Simulation summary

[r2SCAN+rVV10] SiMe3Cl adsorbed on hydroxylated monoclinic HfO2(-111), with 2.3 terminal OH and 2.3 bridging OH per nm², coverage 0.76 × 10¹⁴ cm⁻², molecular state (remark: at best metastable, as a reacted form is lower in r2SCAN+rVV10): net Bader charge of the adsorbate = 0.04 e, adsorption-induced change in vacuum level, ΔE_vac = -0.68 eV
[rev-vdW-DF2] O₂ adsorbed on a (0001) ruthenium surface already carrying 1.3 ethylcyclopentadienyl ligands per square nanometer, in-plane cell area 1.59 nm² (remark: an adsorbed state may be short-lived; only a state on top of the layer, and a chemisorbed one may have been missed): net Bader charge of the adsorbate = -0.19 e, change in surface work function after adsorption = 0.38 eV, ω_max of the adsorbate (harmonic) = 1363 cm⁻¹
[r2SCAN+rVV10] atomic N on bare m-ZrO₂ (-111), coverage of 0.75 nm⁻² (remark: a bond of the surface opens): net Bader charge of the adsorbate = -0.52 e, adsorption-induced change in vacuum level, ΔE_vac = 0.20 eV, absolute value of the Hirshfeld magnetic moment on the adsorbate = 0.51 μB
[r2SCAN+rVV10] EtCOOH adsorbed on TiN(111), with a full layer of O in the places of the next N, coverage 1.08 × 10¹⁴ cm⁻², molecular state (remark: an idealized termination; at best metastable, as a reacted form is lower in r2SCAN+rVV10; a bond of the surface opens): net Bader charge of the adsorbate = 0.09 e, Φ(with adsorbate) − Φ(without adsorbate) = -2.43 eV
[rev-vdW-DF2] CHOH on Pt(111): net Bader charge of the adsorbate = 0.10 e, ΔΦ upon adsorption (1 adsorbate per 1.29 nm²) = -0.16 eV, ω_max of the adsorbate (harmonic) = 3227 cm⁻¹
[rev-vdW-DF2] MoBr₂/Mo₃Si(110) (Si-terminated): net Bader charge of the adsorbate = -0.45 e, ΔΦ upon adsorption (1 adsorbate per 1.35 nm²) = 0.25 eV, ω_max of the adsorbate (harmonic) = 221 cm⁻¹
[r2SCAN+rVV10] Pt(PF₃)₄ on α-cristobalite SiO₂(101) with 4.9 single silanols per nm², coverage 0.61 × 10¹⁴ cm⁻², molecular state: net Bader charge of the adsorbate = -0.02 e, adsorption-induced change in vacuum level, ΔE_vac = 0.01 eV
[rev-vdW-DF2] NiI adsorbed on Ni-terminated δ-Ni2Si(100) (axes b < a < c): net Bader charge of the adsorbate = -0.28 e, ΔΦ upon adsorption (1 adsorbate per 1.05 nm²) = -0.10 eV, ω_max of the adsorbate (harmonic) = 211 cm⁻¹
[rev-vdW-DF2] AlClI₃ adsorbed on Al-terminated γ-TiAl(110) (remark: a bond is so stretched that an adsorbate may be little more than its pieces): net Bader charge of the adsorbate = -2.14 e, ΔΦ upon adsorption (1 adsorbate per 1.37 nm²) = 0.07 eV, ω_max of the adsorbate (harmonic) = 316 cm⁻¹
[r2SCAN+rVV10] SiMe3(NMe2) adsorbed on bare α-Al2O3(0001), coverage 0.73 × 10¹⁴ cm⁻², molecular state: net Bader charge of the adsorbate = 0.01 e, adsorption-induced change in vacuum level, ΔE_vac = -0.67 eV
[rev-vdW-DF2] CH₃N(CH)CCH on Al/Co-terminated CoAl(110): net Bader charge of the adsorbate = -1.46 e, ΔΦ upon adsorption (1 adsorbate per 0.91 nm²) = -1.26 eV, ω_max of the adsorbate (harmonic) = 3053 cm⁻¹
[rev-vdW-DF2] atomic H on Mo(110): net Bader charge of the adsorbate = -0.46 e, ΔΦ upon adsorption (1 adsorbate per 1.12 nm²) = 0.00 eV, ω_max of the adsorbate (harmonic) = 1160 cm⁻¹